* NbW3S8 (space group Pmm2), +1.5% shear strain between [100] and [001]: DFT-LDA DOS within ~0.4 eV of E_F 0.230 states/eV per atom
* NbWS4, sheet: r2SCAN meta-GGA (remark: without LO-TO splitting) highest Γ-point phonon frequency 399 1/cm
* rhombohedral YAgOTe (space group R3m): DFT (PBE) Fermi velocity averaged over the Fermi surface 2.526 10⁵ m/s
* monoclinic KFeSe2 (space group C2/c), under biaxial strain of +1.5% in the (001) plane: SevenNet-0 (machine-learned potential) volume 29.2 Å3/atom
* orthorhombic Pb3C2Ge (space group Imm2): DFT (PBE) theoretical band-gap energy 0.00 eV
* CaGaSnH (space group P3m1): GW (G0W0 from PBE) theoretical band-gap energy 0.58 eV
* tetragonal Ga7AlAs8 (space group P-4m2): DFT (PBEsol) (remark: without LO-TO splitting) highest Γ-point phonon frequency 380 1/cm
* InGaZnO4 (space group R3m), -1% uniaxial strain along [11-20]: AM05 volume 11.9 Å3/atom
* B2 MgSc (space group Pm-3m): DFT (PBE) B_0 50 GPa
* tetragonal Hf3ZrO8 (space group I-42m): TPSS (remark: doubtful: it includes the strain energy of another functional's geometry) enthalpy of formation -3.55 eV per atom
* rhombohedral InGaSe2 (space group R3m): SevenNet-0+D3(BJ) (machine-learned potential) elastic constant C44 7.90 GPa, Poisson's ratio from the Hill-averaged bulk and shear moduli 0.303
* Ru (space group Fm-3m): DFT (PBEsol) B_0 343 GPa; vs experiment: Ru (phase not stated): bulk modulus = 314.7 GPa (single crystal, 73 K, Reuss value from single-crystal elastic constants)